Simulation summary

* VCoRuIr (Pmmm): r2SCAN meta-GGA average cobalt spin moment with its induced spin polarisation included 1.09 Bohr magnetons
* Tl3GdBr6 (#14): r2SCAN+rVV10 zz component of the Gd electric-field-gradient tensor in its principal axis system 1.58 ×10²¹ V/m², (V_xx − V_yy)/V_zz at the Gd site 0.74, magnitude of C_Q(Gd) 48.4 MHz, frequency of the uppermost Gd NQR line 26.3 MHz
* K2PbO3 (Pnma): HSE06 hybrid DFT calculated bandgap energy 2.74 eV
* Ca2Ni (#63): r2SCAN meta-GGA mean Ca Bader volume 27.7 Å³, mean Ni Bader volume 29.6 Å³
* Ni2Pt (#12): r2SCAN meta-GGA absolute value of the spin moment μ_S at the Pt site (SOC included) 0.35 Bohr magnetons, total spin magnetic moment with spin-orbit coupling 1.95 μB per formula unit
* Al2SiTe (#122): r2SCAN+SOC valence-band split-off energy 0.35 eV, spin-splitting energy ΔE (VB) 0.00 meV, conduction band spin-splitting energy 0.00 meV
* Cs2RbCo(CN)6 (#14): r2SCAN meta-GGA B_0 16 GPa
* Y2InGa (#123): r2SCAN meta-GGA volume-specific absorption cross-section σ_abs/V of a small sphere in H₂O (400–700 nm) 14 μm²/μm³, volume-specific absorption cross-section σ_abs/V of a small sphere in H₂O (700–1350 nm) 5.5 μm²/μm³
* La3Au2O (C2/c): r2SCAN meta-GGA imaginary part of the interband dielectric function at 0.5 eV 72, imaginary part of the interband dielectric function at 0.75 eV 45, imaginary part of the interband dielectric function at 1 eV 31, imaginary part of the interband dielectric function at 1.25 eV 21, imaginary part of the interband dielectric function at 1.5 eV 15, imaginary part of the interband dielectric function at 2 eV 9.3
* Ag3Br4 (#141): r2SCAN+rVV10 D(E_F) 0.73 per eV per atom
* Tl3Bi2NpTe6 (C2/m): r2SCAN+rVV10 volume 35.2 A^3/atom
* BiThNSe2 (#129): r2SCAN+rVV10 formation enthalpy -1.32 eV/atom